Relaxed structures from a DFT study of P on Ga's site at the As core of the 30° Shockley partial in GaAs (F-43m)

They can include metastable forms and reference structures, such as a clean host or a free molecule. Learned potentials proposed many of the starting structures, and made any amorphous part.

The defect in the dipole's cell (As288Ga287P, charge +1), relaxed in r2SCAN:
576
Lattice="21.4436 -19.6645 0.9696 20.3312 19.6645 -0.8532 0 0 16.0337" pbc="T T T"
As 12.498 9.406 -0.364
Ga 28.726 10.244 -0.282
As 17.201 6.139 -0.189
As 24.156 6.128 -0.152
Ga 19.522 6.948 -0.154
Ga 26.461 6.946 -0.203
As 19.496 9.404 -0.164
As 26.431 9.399 -0.205
Ga 14.831 10.215 -0.236
Ga 21.814 10.219 -0.155
As 14.857 12.676 -0.205
Ga 24.223 3.674 -0.099
As 21.819 12.678 -0.115
Ga 17.187 13.488 -0.131
Ga 24.132 13.499 -0.138
As 24.165 15.964 -0.05
As 17.251 15.945 -0.04
Ga 19.58 16.778 -0.011
As 12.996 -0.446 0.06
Ga 12.993 -2.902 0.24
Ga 26.865 -2.861 0.234
As 10.759 -3.869 0.429
As 31.643 -3.591 0.395
Ga 10.737 -6.276 0.457
Ga 31.624 -6.075 0.495
As 8.399 -6.984 0.604
Ga 6.148 -2.886 0.787
Ga 33.996 -2.812 0.863
As 6.284 -0.37 1.044
As 41.212 -0.422 1.114
Ga 3.977 0.45 1.072
Ga 38.924 0.415 1.169
As 4.2 2.895 1.22
As 34.16 -0.369 1.289
Ga 6.562 3.633 1.257
As 6.648 6.099 1.387
As 9.529 -0.523 1.467
Ga 34.486 3.75 1.507
As 34.527 6.192 1.538
Ga 8.988 6.906 1.551
Ga 11.327 10.242 1.615
As 11.438 2.778 1.667
As 32.189 2.995 1.678
As 13.69 6.124 1.712
Ga 29.91 7.006 1.674
As 29.894 9.446 1.695
Ga 13.743 3.668 1.786
As 27.625 6.14 1.792
Ga 16.017 6.944 1.801
As 16.001 9.401 1.782
As 22.969 9.4 1.844
Ga 18.326 10.213 1.837
Ga 25.279 10.219 1.808
As 25.277 12.675 1.846
As 18.439 2.861 1.901
As 25.386 2.857 1.909
Ga 20.751 3.675 1.915
Ga 27.682 3.683 1.851
As 20.685 6.129 1.858
Ga 22.998 6.944 1.852
As 18.339 12.671 1.877
Ga 20.659 13.489 1.898
As 23.225 -0.42 2.041
As 30.044 -0.412 1.954
Ga 11.736 0.337 1.981
Ga 25.525 0.403 2.006
As 20.704 15.946 1.988
Ga 23.016 16.779 1.979
As 16.282 -0.411 2.087
Ga 18.58 0.41 2.055
As 18.723 -16.787 2.213
Ga 21.033 -15.952 2.18
Ga 21.106 -6.136 2.25
As 21.049 -3.683 2.178
Ga 16.409 -2.865 2.194
Ga 23.362 -2.872 2.185
As 21.104 -13.499 2.254
Ga 16.498 -12.666 2.312
Ga 23.423 -12.678 2.262
As 16.505 -10.216 2.33
As 23.451 -10.225 2.288
Ga 18.813 -9.402 2.286
Ga 25.78 -9.422 2.333
As 25.773 -6.964 2.303
As 18.794 -6.95 2.263
Ga 14.159 -6.145 2.333
As 14.115 -3.693 2.272
As 28.055 -3.685 2.281
Ga 9.578 -2.859 2.323
Ga 30.374 -2.825 2.321
Ga 28.097 -6.142 2.376
Ga 32.167 0.655 2.383
As 30.451 -10.278 2.483
Ga 11.878 -9.427 2.461
As 11.865 -6.984 2.48
As 32.792 -6.944 2.535
Ga 7.251 -6.169 2.631
As 7.304 -3.717 2.717
Ga 35.132 -6.156 2.757
As 35.187 -3.696 2.847
Ga 37.541 -2.892 2.941
As 2.796 -0.419 3.016
P 7.559 0.261 3.045
Ga 0.518 0.428 3.048
As 37.784 -0.438 3.157
Ga 35.5 0.365 3.256
As 7.722 2.696 3.273
As 35.612 2.854 3.464
Ga 10.165 3.5 3.602
As 10.138 6.009 3.587
Ga 33.379 6.995 3.56
As 12.484 9.38 3.646
Ga 31.084 3.851 3.691
As 31.051 6.266 3.682
Ga 12.477 6.897 3.691
Ga 28.741 10.235 3.721
As 14.93 2.853 3.83
As 28.843 2.862 3.843
As 17.192 6.126 3.82
Ga 26.468 6.955 3.801
As 19.492 9.396 3.843
As 26.437 9.409 3.8
Ga 14.818 10.206 3.773
As 14.84 12.673 3.806
As 21.922 2.856 3.928
Ga 17.256 3.671 3.885
Ga 24.224 3.674 3.907
As 24.163 6.13 3.853
Ga 19.514 6.94 3.855
Ga 21.809 10.214 3.852
As 21.817 12.673 3.89
Ga 17.172 13.483 3.883
Ga 24.13 13.497 3.866
As 24.173 15.959 3.949
As 19.772 -0.416 4.048
Ga 22.067 0.403 4.034
Ga 28.916 0.379 3.978
As 17.226 15.942 3.981
Ga 19.552 16.776 4.005
As 12.717 -0.436 4.133
As 26.632 -0.424 4.053
Ga 15.044 0.406 4.053
As 22.167 -16.777 4.183
Ga 17.571 -15.961 4.233
Ga 24.49 -15.934 4.197
As 17.581 -3.687 4.196
As 24.537 -3.695 4.213
Ga 19.883 -2.868 4.171
Ga 26.854 -2.87 4.25
As 17.639 -13.503 4.3
As 24.576 -13.487 4.273
Ga 19.948 -12.68 4.265
Ga 26.917 -12.701 4.334
As 19.968 -10.224 4.288
Ga 15.352 -9.407 4.343
Ga 22.284 -9.409 4.288
As 15.331 -6.959 4.322
As 22.271 -6.955 4.264
Ga 17.635 -6.139 4.267
Ga 24.593 -6.15 4.291
Ga 12.941 -2.879 4.271
As 13.052 -10.234 4.431
As 26.955 -10.238 4.351
As 29.301 -6.944 4.406
As 10.625 -3.618 4.433
As 31.659 -3.59 4.399
Ga 29.288 -9.419 4.457
Ga 10.671 -6.103 4.46
Ga 31.629 -6.074 4.5
As 8.393 -6.981 4.611
Ga 6.148 -2.855 4.735
Ga 34.036 -2.849 4.857
As 6.188 -0.363 4.937
Ga 32.251 0.65 4.866
Ga 3.9 0.453 5.039
As 41.137 -0.422 5.151
Ga 38.851 0.415 5.217
As 4.188 2.891 5.232
As 34.373 -0.435 5.285
Ga 6.555 3.632 5.293
As 6.64 6.103 5.363
Ga 34.507 3.754 5.484
As 34.536 6.193 5.543
As 32.225 2.976 5.642
Ga 8.982 6.903 5.55
Ga 11.325 10.242 5.621
As 11.385 2.771 5.71
As 13.674 6.105 5.727
Ga 29.906 7.012 5.712
As 29.893 9.449 5.716
Ga 13.727 3.643 5.801
Ga 27.674 3.687 5.829
As 27.62 6.143 5.8
Ga 16.008 6.931 5.807
As 15.995 9.39 5.787
Ga 18.322 10.204 5.843
Ga 25.272 10.204 5.816
As 30.243 -0.355 5.949
As 18.443 2.858 5.906
As 25.38 2.857 5.917
Ga 20.754 3.671 5.921
As 20.685 6.125 5.864
Ga 22.997 6.938 5.857
As 22.963 9.392 5.851
As 18.338 12.662 5.881
As 25.259 12.656 5.856
Ga 20.656 13.484 5.902
As 16.301 -0.42 6.027
Ga 18.594 0.407 6.023
Ga 25.49 0.402 6.043
As 20.702 15.941 5.988
Ga 23.014 16.776 5.973
As 23.201 -0.424 6.065
As 18.705 -16.786 6.228
Ga 21.017 -15.949 6.197
As 21.046 -3.686 6.191
Ga 16.415 -2.872 6.187
Ga 23.358 -2.875 6.196
Ga 11.62 0.367 6.223
As 21.097 -13.496 6.266
Ga 16.504 -12.664 6.317
Ga 23.416 -12.671 6.278
As 16.507 -10.215 6.34
As 23.451 -10.218 6.298
Ga 18.815 -9.403 6.297
Ga 25.781 -9.415 6.342
As 18.794 -6.951 6.275
As 25.781 -6.955 6.31
Ga 14.165 -6.16 6.327
Ga 21.105 -6.139 6.261
As 14.124 -3.709 6.253
As 28.079 -3.665 6.285
Ga 30.403 -2.789 6.319
Ga 11.878 -9.431 6.43
As 11.864 -6.987 6.41
Ga 28.109 -6.128 6.381
As 30.448 -10.281 6.484
As 32.787 -6.944 6.544
Ga 7.226 -6.191 6.631
Ga 9.527 -2.996 6.579
As 7.221 -3.745 6.715
Ga 35.125 -6.155 6.776
As 35.17 -3.694 6.883
Ga 37.517 -2.881 6.964
As 2.781 -0.423 7.01
Ga 0.514 0.427 7.045
Ga 7.321 0.447 6.998
As 9.498 -0.608 7.23
As 37.695 -0.419 7.218
Ga 35.4 0.442 7.346
As 7.75 2.855 7.313
As 35.592 2.901 7.485
Ga 10.152 3.6 7.627
As 10.154 6.077 7.6
Ga 33.373 6.995 7.563
Ga 31.086 3.732 7.679
As 31.071 6.185 7.681
Ga 12.489 6.929 7.702
As 12.493 9.402 7.653
Ga 28.724 10.237 7.729
As 14.951 2.849 7.838
As 28.815 2.885 7.841
As 17.196 6.132 7.826
Ga 26.46 6.942 7.812
As 26.429 9.394 7.809
Ga 14.828 10.211 7.781
As 14.853 12.673 7.812
Ga 29.003 0.44 7.913
As 21.919 2.852 7.938
Ga 17.265 3.68 7.889
Ga 24.223 3.672 7.916
As 24.155 6.126 7.863
Ga 19.517 6.941 7.861
As 19.489 9.396 7.851
Ga 21.805 10.208 7.86
As 21.805 12.664 7.899
Ga 17.182 13.484 7.887
Ga 24.114 13.48 7.874
As 26.705 -0.412 8.029
Ga 15.215 0.409 8.038
As 17.243 15.942 7.979
As 24.135 15.935 7.956
Ga 19.569 16.776 8.012
As 12.968 -0.465 8.107
As 19.735 -0.416 8.059
Ga 22.035 0.399 8.05
As 22.165 -16.779 8.191
Ga 24.488 -15.937 8.214
As 17.57 -3.686 8.204
As 24.547 -3.688 8.218
Ga 19.874 -2.868 8.179
Ga 26.866 -2.861 8.25
Ga 17.569 -15.955 8.251
As 17.637 -13.499 8.313
As 24.576 -13.489 8.282
Ga 19.947 -12.678 8.28
Ga 26.92 -12.711 8.338
As 19.971 -10.223 8.299
Ga 22.287 -9.406 8.299
As 15.321 -6.962 8.331
As 22.276 -6.952 8.272
Ga 17.626 -6.14 8.275
Ga 24.599 -6.144 8.297
Ga 12.992 -2.924 8.272
As 13.033 -10.221 8.432
As 26.954 -10.244 8.355
Ga 15.342 -9.412 8.351
As 29.297 -6.946 8.414
As 10.756 -3.892 8.449
As 31.643 -3.591 8.412
Ga 29.286 -9.422 8.462
Ga 10.733 -6.301 8.465
Ga 31.624 -6.074 8.51
As 8.391 -6.992 8.61
Ga 6.099 -2.899 8.751
Ga 33.996 -2.811 8.882
As 6.124 -0.428 8.925
Ga 3.888 0.452 9.032
As 41.181 -0.425 9.162
Ga 38.902 0.415 9.205
As 4.21 2.893 9.237
As 34.164 -0.369 9.312
Ga 6.576 3.689 9.307
As 6.637 6.144 9.395
Ga 34.486 3.75 9.525
As 34.526 6.192 9.554
Ga 8.985 6.928 9.571
Ga 11.33 10.251 9.631
As 11.432 2.808 9.687
As 32.188 2.995 9.696
As 13.693 6.129 9.73
Ga 29.908 7.005 9.69
As 29.891 9.445 9.711
As 9.578 -0.62 9.767
Ga 13.751 3.673 9.802
As 27.623 6.138 9.809
Ga 16.021 6.945 9.816
As 16.003 9.402 9.798
Ga 25.273 10.207 9.823
As 18.441 2.859 9.915
As 25.386 2.856 9.925
Ga 20.752 3.673 9.93
Ga 27.682 3.681 9.867
As 20.684 6.126 9.874
Ga 22.996 6.939 9.868
As 22.964 9.393 9.86
Ga 18.327 10.214 9.854
As 18.34 12.671 9.894
As 25.266 12.659 9.858
Ga 20.66 13.488 9.915
As 30.045 -0.411 9.971
Ga 11.773 0.39 10.04
Ga 25.526 0.402 10.021
As 20.709 15.945 10.004
Ga 23.023 16.778 9.99
As 16.301 -0.418 10.088
As 23.226 -0.421 10.055
Ga 18.593 0.409 10.061
As 18.715 -16.786 10.236
Ga 21.024 -15.95 10.208
As 21.051 -3.685 10.194
Ga 16.421 -2.872 10.207
Ga 23.364 -2.874 10.201
As 21.101 -13.497 10.277
Ga 16.498 -12.668 10.33
Ga 23.42 -12.675 10.291
As 16.505 -10.219 10.346
As 23.45 -10.222 10.309
Ga 18.814 -9.404 10.304
Ga 25.779 -9.422 10.349
As 18.795 -6.952 10.279
As 25.773 -6.964 10.319
Ga 14.167 -6.164 10.347
Ga 21.107 -6.138 10.267
As 14.131 -3.712 10.286
As 28.055 -3.684 10.298
Ga 30.374 -2.825 10.337
Ga 28.097 -6.142 10.391
Ga 9.561 -3.015 10.385
Ga 32.168 0.655 10.403
As 30.451 -10.262 10.497
Ga 11.883 -9.449 10.469
As 11.874 -7.012 10.48
As 32.794 -6.937 10.551
Ga 7.238 -6.193 10.637
As 7.254 -3.748 10.699
Ga 35.135 -6.152 10.775
Ga 7.494 0.407 10.808
As 35.189 -3.693 10.866
Ga 37.543 -2.891 10.964
As 2.82 -0.422 11.036
Ga 0.539 0.425 11.08
As 37.782 -0.437 11.195
Ga 35.499 0.367 11.285
As 7.804 2.825 11.289
As 35.61 2.857 11.485
Ga 10.185 3.59 11.62
As 10.169 6.073 11.603
Ga 33.379 6.993 11.578
Ga 31.083 3.852 11.709
As 31.049 6.268 11.699
Ga 12.499 6.933 11.71
As 12.499 9.407 11.662
Ga 28.737 10.235 11.739
As 14.941 2.856 11.846
As 17.197 6.13 11.836
Ga 26.467 6.954 11.819
As 26.434 9.406 11.818
Ga 14.83 10.222 11.791
As 14.85 12.685 11.824
As 21.923 2.856 11.945
As 28.842 2.861 11.86
Ga 17.263 3.675 11.9
Ga 24.224 3.674 11.923
As 24.162 6.129 11.87
Ga 19.517 6.942 11.871
As 19.494 9.398 11.86
Ga 21.811 10.214 11.869
As 21.82 12.672 11.906
Ga 17.183 13.491 11.901
Ga 24.134 13.491 11.881
Ga 22.071 0.403 12.049
Ga 28.914 0.379 11.995
As 17.241 15.948 12
As 24.184 15.95 11.959
Ga 19.57 16.779 12.026
As 12.795 -0.446 12.125
As 19.779 -0.415 12.061
As 26.63 -0.425 12.07
Ga 15.099 0.41 12.058
As 22.177 -16.778 12.201
Ga 24.507 -15.946 12.217
As 17.587 -3.689 12.212
As 24.537 -3.696 12.231
Ga 19.888 -2.867 12.187
Ga 17.569 -15.96 12.256
As 17.638 -13.502 12.321
As 24.583 -13.493 12.294
Ga 19.947 -12.679 12.288
As 19.967 -10.223 12.309
Ga 22.284 -9.407 12.309
As 15.334 -6.965 12.341
As 22.27 -6.954 12.283
Ga 24.593 -6.151 12.309
Ga 17.637 -6.141 12.283
Ga 12.961 -2.897 12.278
Ga 26.854 -2.87 12.267
Ga 26.918 -12.687 12.359
As 13.051 -10.237 12.449
As 26.955 -10.228 12.371
Ga 15.352 -9.412 12.36
As 29.301 -6.938 12.423
As 10.667 -3.707 12.445
As 31.659 -3.587 12.417
Ga 29.289 -9.411 12.476
Ga 10.691 -6.169 12.47
Ga 31.63 -6.07 12.517
As 8.388 -6.981 12.627
Ga 6.168 -2.891 12.755
Ga 34.036 -2.848 12.875
As 6.396 -0.43 12.892
Ga 32.247 0.652 12.886
Ga 4.085 0.424 12.992
As 41.176 -0.422 13.188
Ga 38.878 0.415 13.246
As 4.25 2.879 13.232
As 34.367 -0.434 13.307
Ga 6.607 3.667 13.291
As 6.654 6.128 13.389
Ga 34.505 3.757 13.504
As 34.533 6.196 13.564
Ga 8.995 6.925 13.572
Ga 11.331 10.254 13.639
As 11.412 2.799 13.708
As 32.223 2.978 13.66
As 13.689 6.123 13.742
Ga 29.904 7.015 13.73
As 29.891 9.453 13.735
Ga 13.741 3.662 13.817
Ga 27.673 3.687 13.847
As 27.619 6.144 13.818
Ga 16.019 6.943 13.824
As 16.005 9.402 13.805
Ga 25.274 10.208 13.835
As 18.446 2.861 13.923
As 25.379 2.857 13.935
Ga 20.756 3.675 13.938
As 20.687 6.129 13.882
Ga 22.998 6.941 13.874
As 22.965 9.395 13.869
Ga 18.331 10.214 13.861
As 18.351 12.672 13.899
As 25.264 12.66 13.875
Ga 20.671 13.494 13.92
As 16.326 -0.417 14.044
As 30.239 -0.354 13.967
Ga 18.611 0.411 14.039
As 20.733 15.952 14.007
Ga 23.054 16.789 13.988
As 23.198 -0.423 14.084
Ga 25.488 0.402 14.061
As 18.713 -16.785 14.246
Ga 21.027 -15.954 14.213
As 21.045 -3.684 14.21
Ga 16.423 -2.869 14.202
Ga 23.357 -2.874 14.214
Ga 11.698 0.387 14.153
As 21.102 -13.499 14.285
Ga 16.502 -12.662 14.337
Ga 23.422 -12.674 14.296
As 23.453 -10.22 14.317
Ga 18.813 -9.4 14.316
As 25.781 -6.956 14.331
As 18.792 -6.949 14.295
Ga 14.168 -6.161 14.344
Ga 21.104 -6.136 14.28
As 14.134 -3.711 14.269
As 28.078 -3.665 14.304
Ga 30.402 -2.788 14.337
As 16.505 -10.213 14.361
Ga 25.783 -9.417 14.366
As 11.87 -6.998 14.442
Ga 28.109 -6.128 14.401
As 30.455 -10.264 14.504
Ga 11.88 -9.437 14.454
Ga 9.558 -3.043 14.539
As 32.791 -6.935 14.562
Ga 7.232 -6.188 14.662
As 7.239 -3.742 14.75
Ga 35.13 -6.15 14.794
As 35.175 -3.69 14.9
Ga 37.524 -2.879 14.98
As 9.637 -0.655 15.007
As 2.941 -0.414 15.009
Ga 7.465 0.42 15
Ga 0.625 0.419 15.055
As 37.699 -0.418 15.231
As 7.789 2.846 15.313
Ga 35.403 0.444 15.362
As 35.595 2.902 15.502
Ga 10.18 3.595 15.646
As 10.166 6.075 15.613
Ga 33.372 7 15.586
Ga 31.084 3.734 15.696
As 31.07 6.187 15.698
Ga 12.495 6.934 15.716
Ga 29.001 0.441 15.931
As 14.956 2.856 15.855
As 28.814 2.886 15.859
Ga 17.267 3.687 15.907
As 26.702 -0.411 16.048
As 21.919 2.854 15.957
As 19.731 -0.412 16.085
Ga 15.234 0.415 16.051
Ga 22.033 0.4 16.072
As 22.191 -16.782 16.2
Ga 24.514 -15.951 16.203
As 17.567 -3.681 16.226
As 24.546 -3.687 16.237
Ga 19.871 -2.864 16.199
Ga 17.572 -15.955 16.267
As 17.637 -13.499 16.329
As 24.59 -13.5 16.294
Ga 19.947 -12.678 16.294
As 19.971 -10.222 16.315
Ga 22.287 -9.405 16.315
As 22.276 -6.951 16.29
Ga 17.623 -6.135 16.295
Ga 24.598 -6.143 16.316
Ga 26.932 -12.719 16.364
As 26.959 -10.25 16.381
Ga 15.34 -9.406 16.372
As 15.317 -6.955 16.355
As 29.297 -6.946 16.434
As 13.031 -10.215 16.46
Ga 29.289 -9.422 16.484
